BiSn2Ga (space group No. 160) by r2SCAN+rVV10 => Wulff-averaged surface energy 0.658 J/m2, percentage area of the main crystallographic form in the equilibrium habit 31 %, flatness of the crystal's equilibrium form 1, Wulff shape elongation 1.05, ECS sphericity 0.97, energy of formation of a 5 nm nanocrystal 0.190 eV atom⁻¹
Ga8Ti12N3 (space group No. 155) by r²SCAN => compression modulus 150 GPa
Co2ZrY2 (space group No. 71) by r²SCAN => compression modulus 75 GPa
TiGe2O6 (space group No. 15) by HSE06 => calculated Eg 5.21 eV
NiOs2O6 (space group P321) by r²SCAN => modulus of rigidity 117 GPa, elastic modulus 304 GPa
NbGa3Hg8Cu4S16 (space group No. 82) by r²SCAN => compression modulus 68 GPa
InCu4Mn (space group No. 186), (0001)-oriented surface by r²SCAN => surface energy per unit area 1.53 J/m2
Gd3NCl6 (space group No. 2) by an estimate of Ce³⁺'s light (r2SCAN+U ΔSCF and a learned potential's force constants) => Ce(III) luminescence Stokes shift (est.) 0.30 eV, estimated FWHM of each of the two Ce³⁺ emission bands at 300 K 225 meV
CuGeAsSe (space group No. 160) by r2SCAN+rVV10 => compression modulus 74 GPa
Cs2Te4O9 (space group No. 122) by HSE06 => calculated Eg 3.91 eV
nickeline (NiAs) (space group No. 194) by r2SCAN-L => formation energy per atom -0.25 eV atom⁻¹ [expt.: formation enthalpy = -73.291 kJ/mol (single crystal, 298.15 K)]
ScFeB4 (space group Pbam), interstitial P by r²SCAN (remark: with one B atom pushed out of its site, with the framework broken) => interstitial phosphorus binding energy -5.14 eV